Calculated properties

With DFT-r2SCAN, we obtain for ScCu2LaO2Se2 (space group P4mm) an average Bader charge of La of 1.99 e, an average Bader charge of Cu of 0.35 e, an average Bader charge of Sc of 2.05 e, an average Bader charge of O of -1.35 e and an average Bader charge of Se of -1.03 e.
Calculations on InDyTl2I6 (space group R3) with r²SCAN+rVV10 yield an average Bader charge of Tl of 0.63 e, an average Bader charge of Dy of 1.89 e, an average Bader charge of In of 0.66 e and an average Bader charge of I of -0.64 e.
Calculations on AlIr2ScLa (space group I-4m2) with DFT-r2SCAN yield an average Bader charge of La of 1.57 e, an average Bader charge of Sc of 1.50 e, an average Bader charge of Ir of -2.36 e and an average Bader charge of Al of 1.65 e.
With r²SCAN+rVV10, we obtain for Li2CeYTe4 (space group P2/m) an average Bader charge of Li of 0.91 e, an average Bader charge of Ce of 1.68 e, an average Bader charge of Y of 1.87 e and an average Bader charge of Te of -1.34 e.
With DFT-r2SCAN, we obtain for schreibersite (triiron phosphide) an average Bader charge of Fe of 0.32 e and an average Bader charge of P of -0.97 e.
With DFT-r2SCAN, we obtain for La5Si3O13 (space group P63/m) an average Bader charge of La of 2.12 e, an average Bader charge of Si of 3.30 e and an average Bader charge of O of -1.58 e.
Calculations on In3Zr5Se (space group P6_3/mcm) with DFT-r2SCAN yield an average Bader charge of Zr of 1.18 e, an average Bader charge of In of -1.49 e and an average Bader charge of Se of -1.40 e.
With DFT-r2SCAN, we obtain for Na3TaF8 (sodium octafluorotantalate) (space group C2/c) an average Bader charge of Na of 0.91 e, an average Bader charge of Ta of 3.30 e and an average Bader charge of F of -0.76 e.
With DFT-r2SCAN, we obtain for K7N12Cl (space group R-3) an average Bader charge of K of 0.84 e, an average Bader charge of N of -0.42 e and an average Bader charge of Cl of -0.85 e.
With DFT-r2SCAN, we obtain for Y8As4PS3 (space group R-3m) an average Bader charge of Y of 1.80 e, an average Bader charge of As of -1.91 e, an average Bader charge of P of -2.00 e and an average Bader charge of S of -1.60 e.
With DFT-r2SCAN, we obtain for Sc2CSb (space group R-3m) an average Bader charge of Sc of 1.65 e, an average Bader charge of C of -2.26 e and an average Bader charge of Sb of -1.04 e.
With r²SCAN+rVV10, we obtain for ReTeSCl4 (space group I-4) an average Bader charge of Re of 1.13 e, an average Bader charge of Te of 1.23 e, an average Bader charge of S of -0.41 e and an average Bader charge of Cl of -0.49 e.
Calculations on Fe2ThGe2 (space group I4/mmm) with DFT-r2SCAN yield an average Bader charge of Th of 1.72 e, an average Bader charge of Fe of 0.08 e and an average Bader charge of Ge of -0.94 e.
With r²SCAN+rVV10, we obtain for SnTe (stannous telluride) (space group Cmcm) an average Bader charge of Sn of 0.68 e and an average Bader charge of Te of -0.68 e.
With DFT-r2SCAN, we obtain for Y2Ir3Al5 (space group Cmc21) an average Bader charge of Y of 1.68 e, an average Bader charge of Ir of -3.78 e and an average Bader charge of Al of 1.59 e.
Calculations on Th(C2O4)2·2H2O (space group C2/c) with r²SCAN+rVV10 yield an average Bader charge of Th of 2.97 e, an average Bader charge of H of 0.64 e, an average Bader charge of C of 1.75 e and an average Bader charge of O of -1.26 e.
Calculations on Zn2Ca6N (space group Fm-3m) with DFT-r2SCAN yield an average Bader charge of Ca of 1.21 e, an average Bader charge of Zn of -2.32 e and an average Bader charge of N of -2.07 e.
With DFT-r2SCAN, we obtain for NiPd8Al2 (space group Immm) an average Bader charge of Ni of 0.37 e, an average Bader charge of Pd of -0.53 e and an average Bader charge of Al of 1.94 e.
With DFT-r2SCAN, we obtain for Ac3Si2O7Cl3 (space group P2_1) an average Bader charge of Ac of 2.35 e, an average Bader charge of Si of 3.31 e, an average Bader charge of O of -1.62 e and an average Bader charge of Cl of -0.78 e.
Calculations on Ru8Y3B6 (space group Fmmm) with DFT-r2SCAN yield an average Bader charge of Y of 1.74 e, an average Bader charge of Ru of -0.41 e and an average Bader charge of B of -0.32 e.
With DFT-r2SCAN, we obtain for ZnAgCaSr (space group Amm2) an average Bader charge of Sr of 1.27 e, an average Bader charge of Ca of 1.30 e, an average Bader charge of Ag of -1.43 e and an average Bader charge of Zn of -1.14 e.
With DFT-r2SCAN, we obtain for MnN (manganese mononitride) (space group F-43m) an average Bader charge of Mn of 1.43 e and an average Bader charge of N of -1.43 e.
Calculations on C17H13N3O2S (space group P-1) with r²SCAN+rVV10 yield an average Bader charge of C of 0.27 e, an average Bader charge of H of 0.13 e, an average Bader charge of O of -1.24 e, an average Bader charge of N of -1.29 e and an average Bader charge of S of 0.11 e.
Calculations on Sn4HgCs3 (space group Pmmn) with DFT-r2SCAN yield an average Bader charge of Cs of 0.71 e, an average Bader charge of Hg of -0.60 e and an average Bader charge of Sn of -0.38 e.
Calculations on CoLa7Cl12 (space group R-3) with r²SCAN+rVV10 yield an average Bader charge of La of 1.66 e, an average Bader charge of Co of -2.33 e and an average Bader charge of Cl of -0.77 e.
Calculations on CuGe (space group P6_3/mmc) with DFT-r2SCAN yield an average Bader charge of Cu of -0.08 e and an average Bader charge of Ge of 0.08 e.
Calculations on Gd2PbSi2S8 (space group Cc) with DFT-r2SCAN yield an average Bader charge of Pb of 1.18 e, an average Bader charge of Gd of 1.99 e, an average Bader charge of Si of 2.72 e and an average Bader charge of S of -1.32 e.
Calculations on AuSc3N (space group Imma) with DFT-r2SCAN yield an average Bader charge of Sc of 1.61 e, an average Bader charge of Au of -2.81 e and an average Bader charge of N of -2.01 e.
Calculations on ordered Ba0.5Sr0.5Mg3 (space group Amm2) with DFT-r2SCAN yield an average Bader charge of Ba of 0.95 e, an average Bader charge of Sr of 1.23 e and an average Bader charge of Mg of -0.36 e.
Calculations on SrMgGe2 (space group Pnma) with DFT-r2SCAN yield an average Bader charge of Sr of 1.34 e, an average Bader charge of Mg of 1.51 e and an average Bader charge of Ge of -1.43 e.
With r²SCAN+U, we obtain for PuIn2CsBr6 (space group P1) an average Bader charge of Cs of 0.87 e, an average Bader charge of In of 0.73 e, an average Bader charge of Pu of 1.95 e and an average Bader charge of Br of -0.71 e.
With DFT-r2SCAN, we obtain for CoScBN (space group P4/nmm) an average Bader charge of Sc of 1.85 e, an average Bader charge of Co of -0.19 e, an average Bader charge of B of 0.40 e and an average Bader charge of N of -2.06 e.